Computed values

Compound  Symmetry  Case  Theory  Remark  E$_{f}$ [eV per atom]  experimental value
Rh2In2Sn  P4/mbm  -  r²SCAN  -  -0.36  -
tetragonal In$_{2}$Sc$_{3}$Y$_{2}$N$_{7}$  #107  -  MS2  doubtful: it includes the strain energy of another functional's geometry  -1.32  -
orthorhombic ordered BaSi$_{1.5}$Ge$_{0.5}$  #44  -  SOGGA  -  -0.46  -
MoCoSi  Pnma  -  GGA-PBEsol  -  -0.55  -
monoclinic Hf$_{3}$Co$_{2}$Ge$_{4}$  #12  -  r²SCAN  -  -0.50  -
tetragonal TiZrSi  #139  -  OFR2  doubtful: it includes the strain energy of another functional's geometry  -0.77  -
trigonal GaBAs$_{2}$  #156  -  SCAN  doubtful: it includes the strain energy of another functional's geometry  0.01  -
hexagonal AlB$_{2}$N$_{3}$  #193  -  r2SCAN+rVV10  -  -1.16  -
monoclinic AuAgCs$_{3}$I  #15  -  SevenNet-l3i5 (machine-learned potential)  -  -0.62  -
Ta2Si  Pnma  -  MS-PBEl  doubtful: it includes the strain energy of another functional's geometry  -0.48  Ta2Si (I4/mcm): formation enthalpy = -125.5 kJ/mol, or -0.43364 eV/atom (298 K)
MoWS2Se2  P2/m  -  rev-vdW-DF2  -  -0.81  -
orthorhombic ordered CaPb$_{2}$TeSe$_{1.5}$S$_{0.5}$  #47  -  HSE  -  -1.02  -
Cd2SnBr6  C2/m  sheet, 1 layer  SOGGA  doubtful: it includes the strain energy of another functional's geometry  -0.93  -
rhombohedral Sn$_{2}$In$_{3}$Sr$_{3}$GeH$_{3}$  #146  -  GGA-PBEsol  -  -0.43  -
VTaCSe2  P3m1  -  DFT-LDA  doubtful: it includes the strain energy of another functional's geometry  -0.76  -
hexagonal AuZnAg$_{2}$Rh$_{2}$Y$_{6}$Mg$_{6}$  #174  -  PET-MAD-S 1.6 (machine-learned potential)  -  -0.51  -